Relaxed structures from a DFT study of these cases:
- W on Ga's site with added H near the interface of amorphous Al2O3 on β-Ga2O3(-201)
- W on Ga's site near the interface of amorphous Al2O3 on β-Ga2O3(-201)

They can include metastable forms and reference structures, such as a clean host or a free molecule. Learned potentials proposed many of the starting structures, and made any amorphous part.

A periodic cell (Al48Ga59HO162W, charge +3, net moment 1 μB), relaxed in r2SCAN:
271
Lattice="10.5862 0 0 0.3246 10.5813 0 0 0 25.3893" pbc="T T T"
Al 0.462 9.925 0.033
Ga 5.978 8.676 0.144
Ga 3.691 6.649 0.224
Ga 7.831 0.139 0.424
Ga 9.889 2.243 0.355
Ga 1.699 4.227 0.447
O 3.387 4.85 0.823
O 5.457 6.937 0.794
O 7.611 9.073 1.05
O 0.995 2.664 1.09
O 0.407 5.508 1.072
O 4.773 9.949 1.106
O 9.595 0.463 1.183
O 3.89 1.907 1.242
O 6.217 4.015 1.161
O 8.399 6.131 1.161
O 6.662 1.431 1.265
O 2.621 7.686 1.282
O 10.497 8.485 1.305
O 1.856 10.424 1.312
O 8.827 3.381 1.407
Ga 6.472 5.875 2.016
Ga 4.353 3.756 2.083
Ga 2.093 1.595 2.228
Ga 1.051 7.177 2.231
Ga 8.706 8.014 2.181
Ga 3.222 9.27 2.157
Ga 5.082 0.787 2.413
Ga 7.284 2.894 2.474
Ga 9.4 4.94 2.466
Ga 10.858 10.106 2.627
O 4.956 5.299 3.136
O 2.782 3.2 3.173
O 7.14 7.347 3.163
O 3.332 0.377 3.295
O 5.522 2.518 3.334
O 9.913 6.708 3.254
O 7.686 4.63 3.353
O 2.079 6.034 3.438
O 4.293 8.19 3.426
O 1.506 8.823 3.401
O 0.649 1.067 3.495
O 9.28 9.434 3.461
O 6.46 10.258 3.521
O 8.333 1.771 3.609
O 10.531 3.935 3.581
Ga 3.797 6.492 3.936
Ga 6.001 8.529 3.991
Ga 7.812 0.095 4.13
Ga 10.026 2.26 4.126
Ga 1.675 4.354 4.056
Ga 3.214 0.516 5.136
Ga 9.779 6.88 5.111
Ga 5.402 2.643 5.178
Ga 7.584 4.768 5.187
Ga 1.404 8.948 5.228
O 4.901 0.968 5.745
O 7.085 3.096 5.779
O 9.277 5.219 5.752
O 0.859 7.288 5.768
O 3.075 9.442 5.778
O 1.517 4.49 5.937
O 3.682 6.603 5.867
O 8.635 8.05 5.943
O 5.877 8.704 5.891
O 7.708 0.258 5.981
O 2.092 1.708 5.971
O 9.898 2.393 5.987
O 4.255 3.83 5.957
O 6.436 5.953 5.951
O 10.82 10.161 5.976
Ga 0.525 1.132 6.949
Ga 4.875 5.381 6.916
Ga 1.927 6.232 6.941
Ga 7.076 7.491 6.922
Ga 4.122 8.338 6.916
Ga 9.254 9.589 6.946
Ga 6.282 10.469 6.939
Ga 8.14 2.018 6.977
Ga 2.704 3.247 6.95
Ga 10.326 4.142 6.957
O 9.343 0.78 7.985
O 6.593 1.421 8.014
O 0.951 2.905 7.988
O 8.787 3.551 8.032
O 3.134 5.021 7.989
O 0.385 5.648 8.031
O 5.296 7.115 7.971
O 2.56 7.767 7.985
O 7.48 9.226 7.969
O 4.757 9.863 7.997
O 1.543 0.085 8.229
O 3.725 2.203 8.241
O 5.901 4.34 8.237
O 8.09 6.449 8.222
O 10.271 8.552 8.229
Ga 3.262 0.489 8.691
Ga 5.438 2.634 8.719
Ga 7.615 4.76 8.719
Ga 9.798 6.862 8.732
Ga 1.396 8.969 8.723
Ga 9.207 0.939 9.815
Ga 0.828 3.044 9.817
Ga 3.018 5.15 9.826
Ga 5.196 7.252 9.808
Ga 7.352 9.388 9.803
O 0.304 1.386 10.428
O 2.507 3.492 10.449
O 6.866 7.718 10.433
O 9.023 9.856 10.42
O 4.692 5.597 10.479
O 3.127 0.591 10.588
O 5.317 2.776 10.613
O 7.55 4.908 10.622
O 9.695 7.017 10.631
O 1.26 9.103 10.611
O 6.199 10.578 10.613
O 8.075 2.135 10.654
O 10.335 4.238 10.727
O 1.891 6.328 10.704
O 4.043 8.388 10.685
Ga 3.552 2.285 11.495
Ga 5.847 4.519 11.531
Ga 1.345 0.271 11.592
Ga 6.509 1.528 11.618
Ga 8.723 3.67 11.635
Ga 0.302 5.825 11.635
Ga 7.937 6.676 11.639
Ga 2.45 7.899 11.635
Ga 10.081 8.782 11.599
Ga 4.672 9.963 11.609
O 2.019 1.815 12.611
O 4.146 3.867 12.61
O 10.713 10.294 12.64
O 4.723 1.185 12.678
O 6.891 3.336 12.705
O 9.15 5.449 12.738
O 6.389 6.042 12.699
O 8.567 8.192 12.676
O 2.875 9.585 12.664
O 0.722 7.555 12.756
O 7.523 0.498 12.864
O 9.73 2.642 12.876
O 5.718 8.946 12.857
O 1.482 4.793 13.048
O 3.529 6.747 13.032
Ga 9.232 0.941 13.34
Ga 0.865 2.997 13.367
Ga 7.413 9.391 13.425
Ga 5.287 7.292 13.453
W 3.32 5.003 13.73
H 0.612 5.528 14.278
Al 2.753 9.773 14.424
Al 4.605 1.277 14.471
Al 6.722 3.485 14.492
Al 8.906 5.593 14.515
Al 0.517 7.806 14.528
O 10.663 6.039 14.945
O 4.394 10.234 14.917
O 6.203 1.855 15.013
O 5.232 4.517 15.026
O 1.242 0.288 15.112
O 8.373 3.994 15.057
O 9.061 1.051 15.181
O 0.686 2.974 15.202
O 2.122 8.273 15.159
O 3.424 2.388 15.322
O 7.974 6.856 15.313
O 5.262 7.478 15.302
O 7.22 9.572 15.265
O 2.68 5.104 15.435
O 9.958 8.839 15.383
Al 1.764 1.733 16.024
Al 7.25 0.753 16.118
Al 5.47 9.198 16.113
Al 9.575 2.771 16.171
Al 6.468 6.542 16.216
Al 10.489 10.432 16.166
Al 4.075 3.785 16.289
Al 8.486 8.428 16.467
Al 1.388 5.124 16.794
O 7.948 2.312 17.025
Al 2.288 8.368 16.992
O 5.583 0.182 17.053
O 0.09 1.438 17.108
O 10.471 4.207 17.229
O 3.903 9.102 17.236
O 8.683 10.235 17.228
O 6.911 5.293 17.339
O 1.437 6.818 17.343
O 6.682 8.055 17.325
O 0.998 9.528 17.438
O 2.566 1.085 17.545
O 2.721 4.168 17.567
O 5.136 3.496 17.732
O 9.281 7.225 17.697
Al 4.043 0.174 17.955
Al 6.991 3.369 18.14
Al 1.027 0.484 18.326
Al 8.209 5.94 18.375
Al 0.296 7.429 18.747
Al 7.8 0.498 18.867
Al 3.898 4.112 18.872
Al 10.176 4.071 18.983
O 8.428 4.245 18.969
O 6.648 1.874 19.177
Al 6.588 8.252 19.163
O 10.675 5.732 19.556
O 2.078 7.888 19.596
O 4.368 0.446 19.682
O 4.205 5.603 19.684
O 7.464 6.787 19.724
O 4.887 8.355 19.709
O 7.547 9.597 19.701
O 0.478 2.844 19.85
O 9.182 0.672 19.869
O 10.284 8.586 19.94
O 1.188 0.153 19.972
O 3.493 2.903 20.054
Al 3.583 7.194 20.166
Al 5.238 2.036 20.312
Al 4.406 9.724 20.827
Al 10.538 1.247 20.946
Al 1.936 3.045 20.855
O 5.808 3.721 20.928
Al 1.224 9.093 20.884
Al 9.056 9.584 20.915
Al 0.325 5.807 21.327
Al 5.044 5.308 21.373
Al 7.988 6.484 21.417
O 1.669 4.649 21.666
O 9.239 5.215 21.819
O 4.088 6.861 21.83
O 2.913 9.398 21.776
O 8.644 8.02 21.94
O 10.6 10.219 21.932
O 5.416 1.465 21.991
O 1.557 1.798 21.973
O 0.912 7.321 21.992
O 6.412 6.24 22.093
O 5.559 9.308 22.082
O 9.493 2.195 22.229
O 8.149 10.552 22.301
Al 6.173 0.055 22.769
Al 5.608 3.123 22.78
O 4.295 4.39 22.758
Al 8.892 3.716 22.908
Al 5.489 7.645 22.858
Al 9.252 0.644 23.241
Al 2.656 4.748 23.182
O 7.192 3.695 23.482
Al 3.103 9.398 23.581
Al 1.74 1.705 23.703
Al 0.987 7.359 23.739
Al 8.631 8.267 23.703
O 6.922 7.956 24.007
O 3.063 0.52 24.104
O 2.067 3.395 24.153
O 2.201 6.124 24.211
O 9.874 7.02 24.233
O 4.274 8.156 24.202
O 1.522 8.944 24.262
O 0.234 1.015 24.365
O 5.275 2.41 24.416
O 9.763 4.135 24.403
O 9.406 9.717 24.406
O 6.213 10.49 24.515
O 8.264 1.663 24.673
Al 4.496 0.962 25.153
Al 6.826 2.873 25.153
Al 9.591 5.641 25.297

A periodic cell (Al48Ga59HO162W, charge +3, net moment 1 μB), relaxed in r2SCAN:
271
Lattice="10.5862 0 0 0.3246 10.5813 0 0 0 25.3893" pbc="T T T"
Al 0.467 9.916 0.037
Ga 3.698 6.647 0.223
Ga 5.987 8.673 0.151
Ga 7.832 0.137 0.435
Ga 9.894 2.237 0.366
Ga 1.705 4.222 0.462
O 3.395 4.849 0.812
O 5.465 6.934 0.79
O 7.62 9.067 1.049
O 0.999 2.656 1.092
O 0.418 5.508 1.068
O 8.412 6.132 1.15
O 4.777 9.948 1.103
O 9.598 0.459 1.185
O 3.896 1.906 1.244
O 6.221 4.015 1.159
O 6.667 1.432 1.264
O 2.625 7.688 1.271
O 10.503 8.482 1.297
O 1.862 10.421 1.307
O 8.826 3.379 1.399
Ga 6.479 5.873 2.015
Ga 4.36 3.756 2.08
Ga 2.101 1.591 2.23
Ga 1.059 7.176 2.225
Ga 8.715 8.009 2.18
Ga 3.227 9.267 2.156
Ga 5.087 0.787 2.418
Ga 7.289 2.894 2.477
Ga 9.404 4.94 2.459
Ga 10.864 10.105 2.627
O 4.962 5.298 3.126
O 2.786 3.205 3.158
O 9.92 6.707 3.245
O 7.148 7.343 3.154
O 3.339 0.374 3.291
O 5.53 2.516 3.33
O 7.694 4.63 3.348
O 2.089 6.032 3.422
O 4.304 8.186 3.412
O 1.515 8.822 3.39
O 0.655 1.065 3.49
O 9.288 9.431 3.456
O 6.473 10.252 3.509
O 8.343 1.765 3.598
O 10.538 3.932 3.565
Ga 3.806 6.49 3.929
Ga 1.68 4.356 4.047
Ga 6.011 8.524 3.987
Ga 7.819 0.092 4.128
Ga 10.033 2.261 4.121
Ga 3.229 0.511 5.135
Ga 9.786 6.881 5.104
Ga 5.42 2.636 5.176
Ga 7.601 4.762 5.186
Ga 1.413 8.949 5.218
O 4.919 0.96 5.73
O 9.294 5.217 5.739
O 0.87 7.286 5.748
O 7.104 3.088 5.767
O 3.087 9.435 5.762
O 2.104 1.716 5.941
O 4.269 3.831 5.927
O 1.527 4.491 5.922
O 6.448 5.952 5.928
O 3.696 6.601 5.851
O 8.637 8.05 5.927
O 5.888 8.701 5.879
O 7.716 0.259 5.976
O 9.907 2.395 5.978
O 10.829 10.162 5.963
Ga 0.536 1.141 6.929
Ga 2.723 3.244 6.926
Ga 4.897 5.373 6.896
Ga 1.94 6.229 6.92
Ga 7.085 7.486 6.913
Ga 4.136 8.336 6.905
Ga 9.256 9.592 6.933
Ga 6.292 10.468 6.94
Ga 8.151 2.02 6.984
Ga 10.337 4.144 6.955
O 3.159 5.01 7.948
O 5.315 7.108 7.949
O 9.357 0.779 7.979
O 6.604 1.421 8.012
O 0.969 2.905 7.967
O 8.796 3.554 8.022
O 0.402 5.652 8.017
O 2.567 7.764 7.96
O 7.487 9.221 7.964
O 4.764 9.866 7.973
O 1.567 0.101 8.188
O 3.753 2.205 8.214
O 5.922 4.329 8.224
O 8.098 6.434 8.207
O 10.274 8.545 8.191
Ga 3.283 0.496 8.686
Ga 5.456 2.632 8.736
Ga 7.629 4.752 8.745
Ga 9.802 6.86 8.71
Ga 1.398 8.988 8.652
Ga 9.229 0.922 9.814
Ga 0.843 3.021 9.799
Ga 3.081 5.096 9.777
Ga 5.25 7.238 9.79
Ga 7.372 9.376 9.806
O 0.329 1.368 10.416
O 2.53 3.458 10.418
O 4.735 5.587 10.445
O 6.91 7.699 10.43
O 9.051 9.832 10.401
O 1.278 9.11 10.529
O 3.156 0.609 10.569
O 8.092 2.114 10.648
O 5.332 2.776 10.636
O 7.561 4.892 10.644
O 9.717 6.998 10.607
O 4.092 8.423 10.591
O 6.221 10.575 10.604
O 10.3 4.199 10.664
O 1.979 6.229 10.727
Ga 3.578 2.297 11.519
Ga 2.496 7.933 11.472
Ga 1.382 0.253 11.567
Ga 6.533 1.508 11.624
Ga 8.735 3.635 11.649
Ga 5.849 4.523 11.579
Ga 0.278 5.769 11.575
Ga 10.098 8.768 11.596
Ga 4.685 9.97 11.605
Ga 7.961 6.652 11.671
O 0.822 7.499 12.544
O 2.051 1.779 12.611
O 4.115 4.005 12.585
O 2.892 9.589 12.606
O 10.748 10.264 12.611
O 4.736 1.167 12.68
O 6.934 3.303 12.708
O 6.402 6.048 12.695
O 8.603 8.174 12.674
O 7.562 0.457 12.846
O 9.201 5.428 12.753
O 5.759 8.954 12.84
O 9.741 2.569 12.902
O 1.323 4.627 12.903
O 3.618 6.904 12.944
Ga 9.261 0.861 13.373
Ga 0.862 2.874 13.394
W 3.004 5.231 13.366
Ga 7.449 9.366 13.434
Ga 5.358 7.322 13.491
H 1.118 7.726 13.476
Al 2.649 9.643 14.406
Al 4.619 1.125 14.484
Al 6.859 3.348 14.504
Al 9.099 5.527 14.567
O 1.926 8.118 14.833
O 6.238 1.734 14.941
O 4.335 10.08 14.925
O 8.507 3.891 15.043
O 1.241 0.278 15.114
O 9.054 1.004 15.209
O 5.608 4.497 15.183
O 2.865 5.036 15.184
O 3.518 2.281 15.323
O 0.901 3.062 15.253
O 10.738 5.861 15.254
O 7.941 6.669 15.312
O 5.289 7.36 15.342
O 7.222 9.492 15.279
Al 0.589 7.526 15.742
O 9.903 8.747 15.701
Al 6.376 6.033 15.916
Al 1.867 1.668 16.002
Al 4.103 3.806 16.112
Al 7.174 0.7 16.157
Al 1.179 4.636 16.247
Al 5.423 9.079 16.207
Al 9.438 2.715 16.251
Al 10.416 10.422 16.302
Al 8.28 8.348 16.474
O 5.524 0.201 16.998
O 7.807 2.323 16.999
O 10.599 1.497 17.1
O 10.333 4.087 17.22
O 2.603 4.201 17.346
O 8.603 10.302 17.304
O 6.77 5.231 17.421
O 1.231 7.175 17.376
O 6.645 8.153 17.39
O 3.882 9.163 17.378
O 2.546 1.194 17.606
O 1.028 9.742 17.553
O 5.006 3.456 17.682
O 9.097 7.123 17.721
Al 2.299 8.559 17.846
Al 4.039 0.272 17.956
Al 6.867 3.369 18.126
Al 0.963 0.731 18.41
Al 8.022 5.879 18.418
Al 3.726 4.126 18.723
Al 10.56 7.328 18.722
Al 7.774 0.521 18.913
Al 10.119 4.055 18.962
O 8.362 4.216 19.003
O 6.59 1.877 19.182
Al 6.607 8.287 19.177
O 10.65 5.71 19.562
O 2.287 8.061 19.57
O 4.342 0.467 19.698
O 4.13 5.567 19.653
O 0.48 2.814 19.796
O 7.422 6.795 19.778
O 4.942 8.358 19.774
O 7.563 9.614 19.77
O 9.19 0.694 19.881
O 10.319 8.568 19.925
O 1.19 0.192 20.008
O 3.44 2.947 19.993
Al 3.679 7.183 20.192
Al 5.184 2.067 20.314
Al 1.916 3.056 20.848
Al 4.411 9.741 20.847
Al 1.24 9.135 20.902
Al 9.052 9.588 20.938
Al 10.528 1.25 20.988
O 5.8 3.706 20.951
Al 0.305 5.808 21.335
Al 5.022 5.266 21.372
Al 7.962 6.478 21.454
O 1.633 4.644 21.672
O 9.227 5.218 21.832
O 4.088 6.826 21.847
O 2.915 9.416 21.802
O 0.945 7.33 21.949
O 8.656 8.013 21.945
O 10.591 10.205 21.938
O 5.387 1.457 21.99
O 1.544 1.822 21.985
O 6.391 6.206 22.125
O 5.547 9.307 22.116
O 9.489 2.195 22.241
O 8.147 10.558 22.319
Al 6.166 0.059 22.776
Al 5.602 3.109 22.791
O 4.264 4.355 22.752
Al 8.885 3.716 22.921
Al 5.491 7.631 22.875
Al 2.636 4.738 23.185
Al 9.239 0.65 23.269
O 7.188 3.686 23.489
Al 3.116 9.404 23.6
Al 1.742 1.707 23.716
Al 1.004 7.366 23.711
Al 8.639 8.266 23.712
O 6.931 7.947 24.01
O 3.067 0.526 24.115
O 2.056 3.395 24.166
O 2.201 6.128 24.194
O 9.895 7.018 24.211
O 4.274 8.145 24.209
O 1.525 8.945 24.254
O 0.235 1.01 24.365
O 5.281 2.401 24.424
O 9.766 4.139 24.401
O 9.412 9.713 24.412
O 6.221 10.486 24.523
O 8.269 1.659 24.676
Al 4.503 0.956 25.165
Al 6.83 2.87 25.162
Al 9.608 5.647 25.29

A periodic cell (Al48Ga59HO162W, charge +3, net moment 1 μB), relaxed in r2SCAN:
271
Lattice="10.5862 0 0 0.3246 10.5813 0 0 0 25.3893" pbc="T T T"
Al 0.454 9.926 0.033
Ga 5.972 8.677 0.141
Ga 3.684 6.65 0.223
Ga 7.825 0.139 0.425
Ga 9.881 2.245 0.355
Ga 1.692 4.228 0.449
O 3.38 4.851 0.824
O 5.45 6.939 0.794
O 7.603 9.074 1.05
O 0.988 2.665 1.093
O 0.4 5.509 1.073
O 4.766 9.949 1.106
O 9.588 0.464 1.184
O 3.884 1.908 1.243
O 6.211 4.015 1.161
O 8.393 6.132 1.163
O 6.655 1.431 1.266
O 2.615 7.687 1.283
O 10.491 8.486 1.305
O 1.85 10.425 1.313
O 8.825 3.381 1.412
Ga 6.468 5.878 2.015
Ga 4.348 3.758 2.083
Ga 2.088 1.595 2.228
Ga 1.045 7.178 2.231
Ga 8.7 8.016 2.18
Ga 3.217 9.271 2.157
Ga 5.078 0.789 2.412
Ga 7.28 2.895 2.474
Ga 9.397 4.942 2.467
Ga 10.853 10.107 2.627
O 4.952 5.3 3.136
O 2.778 3.202 3.174
O 7.135 7.349 3.164
O 3.329 0.378 3.296
O 5.518 2.52 3.335
O 9.909 6.71 3.256
O 7.682 4.632 3.354
O 2.076 6.036 3.439
O 4.288 8.193 3.428
O 1.502 8.825 3.402
O 0.644 1.067 3.496
O 9.275 9.435 3.461
O 6.456 10.26 3.522
O 8.328 1.772 3.611
O 10.527 3.937 3.585
Ga 3.794 6.494 3.936
Ga 5.998 8.531 3.991
Ga 7.808 0.096 4.131
Ga 10.022 2.262 4.125
Ga 1.672 4.357 4.056
Ga 3.216 0.518 5.137
Ga 9.78 6.883 5.112
Ga 5.403 2.645 5.178
Ga 7.584 4.77 5.188
Ga 1.405 8.95 5.229
O 4.902 0.97 5.748
O 7.086 3.098 5.781
O 9.276 5.223 5.754
O 0.86 7.29 5.771
O 3.075 9.445 5.78
O 1.517 4.493 5.938
O 3.683 6.606 5.868
O 8.637 8.053 5.946
O 5.879 8.708 5.892
O 7.71 0.259 5.983
O 2.095 1.71 5.973
O 9.898 2.394 5.986
O 4.258 3.832 5.961
O 6.438 5.957 5.953
O 10.821 10.163 5.977
Ga 0.526 1.134 6.949
Ga 4.877 5.386 6.918
Ga 1.929 6.235 6.944
Ga 7.078 7.495 6.923
Ga 4.123 8.342 6.917
Ga 9.257 9.591 6.949
Ga 6.285 10.47 6.941
Ga 8.144 2.019 6.977
Ga 2.704 3.252 6.95
Ga 10.329 4.145 6.956
O 9.346 0.782 7.987
O 6.597 1.423 8.013
O 0.952 2.907 7.985
O 8.792 3.552 8.033
O 3.136 5.025 7.99
O 0.386 5.651 8.035
O 5.301 7.121 7.971
O 2.563 7.77 7.99
O 7.484 9.228 7.974
O 4.758 9.865 7.999
O 1.544 0.086 8.232
O 3.727 2.208 8.243
O 5.909 4.345 8.238
O 8.094 6.454 8.225
O 10.275 8.555 8.232
Ga 3.263 0.494 8.687
Ga 5.442 2.639 8.709
Ga 7.625 4.764 8.718
Ga 9.801 6.867 8.736
Ga 1.399 8.97 8.73
Ga 9.218 0.937 9.818
Ga 0.827 3.05 9.814
Ga 3.018 5.157 9.83
Ga 5.204 7.261 9.808
Ga 7.367 9.382 9.811
O 0.314 1.391 10.426
O 2.504 3.497 10.444
O 6.874 7.716 10.444
O 9.034 9.856 10.429
O 4.7 5.601 10.462
O 5.886 0.001 10.609
O 3.134 0.595 10.588
O 5.33 2.78 10.605
O 7.569 4.911 10.625
O 9.697 7.026 10.637
O 1.266 9.101 10.62
O 8.095 2.141 10.66
O 10.344 4.25 10.729
O 1.897 6.328 10.722
O 4.05 8.387 10.698
Ga 3.553 2.293 11.49
Ga 5.863 4.52 11.492
Ga 1.352 0.274 11.592
Ga 6.522 1.529 11.607
Ga 8.747 3.676 11.643
Ga 0.295 5.842 11.638
Ga 10.092 8.785 11.624
Ga 4.678 9.973 11.601
Ga 7.95 6.675 11.662
Ga 2.45 7.901 11.65
O 4.101 3.895 12.549
O 2.03 1.819 12.608
O 10.723 10.309 12.636
O 4.734 1.201 12.676
O 6.897 3.339 12.696
O 6.379 6.04 12.691
O 8.569 8.203 12.677
O 2.882 9.586 12.669
O 9.17 5.459 12.763
O 0.728 7.545 12.783
O 7.54 0.52 12.867
O 9.759 2.655 12.888
O 5.742 8.984 12.852
O 3.566 6.759 13.042
O 1.469 4.827 13.109
Ga 9.253 0.954 13.343
Ga 0.901 2.99 13.394
Ga 5.324 7.336 13.436
Ga 7.439 9.414 13.43
W 3.618 5.051 13.83
H 0.991 5.269 13.894
Al 2.751 9.756 14.432
Al 4.617 1.254 14.469
Al 6.787 3.442 14.475
Al 9.032 5.577 14.577
Al 0.549 7.696 14.593
O 4.402 10.214 14.915
O 6.216 1.844 15.013
O 5.201 4.443 14.979
O 10.749 5.97 15.044
O 1.25 0.29 15.111
O 8.402 3.977 15.062
O 9.073 1.049 15.186
O 0.715 2.993 15.225
O 2.149 8.257 15.178
O 3.43 2.35 15.325
O 8.027 6.848 15.317
O 5.299 7.462 15.295
O 7.232 9.572 15.266
O 2.704 5.139 15.38
O 9.995 8.821 15.386
Al 1.765 1.729 16.041
Al 7.261 0.738 16.124
Al 5.478 9.194 16.119
Al 9.571 2.765 16.193
Al 6.531 6.583 16.229
Al 10.518 10.42 16.152
Al 4.023 3.725 16.319
Al 8.532 8.426 16.47
Al 1.237 5.172 16.595
O 7.935 2.3 17.036
Al 2.296 8.351 17.013
O 5.586 0.18 17.055
O 0.097 1.434 17.108
O 10.402 4.199 17.22
O 3.915 9.093 17.241
O 8.691 10.228 17.232
O 6.911 5.29 17.322
O 1.426 6.81 17.343
O 6.693 8.067 17.329
O 1.015 9.532 17.437
O 2.65 4.174 17.487
O 2.572 1.081 17.553
O 5.098 3.515 17.734
O 9.277 7.218 17.712
Al 4.046 0.164 17.959
Al 6.974 3.368 18.147
Al 1.029 0.48 18.33
Al 8.207 5.929 18.383
Al 0.297 7.415 18.749
Al 3.806 4.137 18.832
Al 7.787 0.503 18.867
Al 10.163 4.071 18.978
O 8.406 4.239 18.985
O 6.622 1.877 19.174
Al 6.584 8.253 19.166
O 10.65 5.729 19.564
O 2.072 7.898 19.587
O 4.352 0.451 19.686
O 4.169 5.602 19.672
O 7.449 6.782 19.723
O 4.882 8.358 19.709
O 7.537 9.601 19.702
O 9.166 0.676 19.873
O 0.46 2.845 19.85
O 10.278 8.586 19.936
O 1.175 0.157 19.977
O 3.46 2.922 20.03
Al 3.572 7.198 20.16
Al 5.21 2.052 20.307
Al 4.397 9.726 20.829
Al 10.523 1.249 20.946
Al 1.915 3.05 20.857
O 5.791 3.721 20.933
Al 1.213 9.096 20.882
Al 9.046 9.584 20.912
Al 0.304 5.807 21.332
Al 5.021 5.304 21.364
Al 7.971 6.481 21.418
O 1.648 4.65 21.672
O 9.222 5.216 21.828
O 4.075 6.861 21.822
O 2.902 9.398 21.776
O 8.631 8.018 21.936
O 10.587 10.22 21.932
O 5.396 1.467 21.986
O 1.547 1.8 21.974
O 0.902 7.321 21.99
O 6.393 6.236 22.088
O 5.548 9.308 22.084
O 9.482 2.195 22.232
O 8.137 10.551 22.303
Al 6.159 0.059 22.765
Al 5.594 3.125 22.779
O 4.277 4.391 22.756
Al 8.879 3.715 22.911
Al 5.477 7.642 22.856
Al 9.24 0.644 23.241
Al 2.64 4.747 23.184
O 7.179 3.694 23.484
Al 3.094 9.397 23.58
Al 1.731 1.705 23.703
Al 0.977 7.36 23.737
Al 8.62 8.268 23.699
O 6.911 7.953 24.005
O 3.053 0.519 24.105
O 2.056 3.394 24.156
O 2.189 6.125 24.213
O 9.864 7.021 24.231
O 4.263 8.152 24.2
O 1.512 8.944 24.261
O 0.225 1.015 24.366
O 5.263 2.41 24.415
O 9.752 4.134 24.406
O 9.397 9.717 24.406
O 6.202 10.49 24.513
O 8.254 1.664 24.674
Al 4.485 0.961 25.152
Al 6.813 2.871 25.151
Al 9.583 5.642 25.297
